First-principles data

1. clean TiN(100), bis(acetylacetonato)dicarbonylruthenium adsorbed on a full inhibitor layer of aniline (bound by aniline → C6H6N* + ½ H2; 4.5 per nm²), cell footprint 1.78 nm², gas pressure set to 10 Pa: transition-state theory on r2SCAN+rVV10 (remark: not checked against measurements; with estimated vibrations) log10(equilibrium coverage) of the molecularly adsorbed species at 250 °C, as a fraction of sites and with reactions neglected -9.6